Simulation summary

At the rev-vdW-DF2 level, O2SnZn in P4mm, #99 (at 2 GPa) shows a V/N of 15.9 Å3/atom.
At the DFT (r2SCAN) level, HgNa4P2 in R-3m, #166 shows a lowest ω_opt(Γ) (< 0 if imaginary) of 54.66 cm⁻¹, an average high-frequency dielectric constant of 5.291 and a direction-averaged n(0) of 2.300.
At the PBE0 level, ClLi in F-43m, #216 shows a calculated lowest direct bandgap of 8.198 eV. In experiments on ClLi (rock salt, Fm-3m), the band gap is 9.4 eV (mostly low-temperature values).
According to AM05, GeHfNb2O8 in Cm, #8 has a V/N of 14.0 Å3/atom.
At the SevenNet-0 (machine-learned potential) level, Ge2Si2Sn in Cm, #8 (+1% equibiaxial strain in (001)) shows a V/N of 24.6 Å3/atom.
At the DFT (PBEsol) level, NiSb in F-43m, #216 shows a mean density of states in a window of roughly ±0.2 eV centred on E_F of 0.806 states/eV per atom, an average v_F of 7.013 10⁵ m/s and a ΔE relative to P63/mmc of 548.5 meV atom⁻¹.
According to DFT (LDA), CdMnS2 in C2/m, #12 (+1% equibiaxial strain in (001)) has a largest local spin magnetic moment μ_spin of 4.554 Bohr magnetons.
At the AM05+U level, delafossite CuInO2 in R-3m, #166 (-2% equibiaxial strain in (0001)) shows a calculated lowest direct bandgap of 1.186 eV.
According to DFT (PBE), B4OsRu in Pmm2, #25 (-2% equibiaxial strain in (001)) has a mean density of states in a window of roughly ±0.2 eV centred on E_F of 0.211 states/eV per atom.
At the DFT (PBE) level, InAlN2 in P3m1 (-1% biaxial strain in the (0001) plane) shows an energy difference ΔE with respect to the unstrained lattice of 2.445 meV atom⁻¹ and an average in-plane stress (tensile positive) of -3.014 GPa.
At the AM05 level, Au6CoIn2Pd in P3m1, #156 (remark: not the ground state; doubtful: it includes the strain energy of another functional's geometry) shows a heat of formation of 0.15 eV/atom.
According to DFT (LDA), CrN2Ti in P4/mmm, #123 (+1.2% equibiaxial strain in (110)) has a calculated band gap E_g of 0.00 eV.